{"compound": "tetragonal VRu2Zn", "space_group": "P4/mmm", "method": "HSE03", "atomic volume [A^3/atom]": 13}
{"compound": "tetragonal CaMgAu2", "space_group": "P4/mmm", "system": "[100]–[001] shear strain: +3.6%", "method": "DFT-PBEsol", "remark": "without LO-TO splitting", "highest-frequency Γ mode without LO–TO splitting [1/cm]": 249}